Computed values

r2SCAN meta-GGA gives MgTiO3 in P-1 (T = 600 K) a frequency below which heat is carried (50%) of 72 cm-1 and a frequency below which heat is carried (90%) of 256 cm-1.
r2SCAN+rVV10 gives Mn2HfTe4 in C2/m (T = 300 K) a frequency below which heat is carried (50%) of 38 cm-1 and a frequency below which heat is carried (90%) of 104 cm-1.
r2SCAN meta-GGA gives CaY2O4 in Cmcm (at 600 K) a frequency below which heat is carried (50%) of 99 cm-1 and a frequency below which heat is carried (90%) of 276 cm-1.
r2SCAN meta-GGA predicts that SrSi6N8 in Imm2 (at 300 K) has a frequency below which heat is carried (50%) of 188 cm-1 and a frequency below which heat is carried (90%) of 421 cm-1.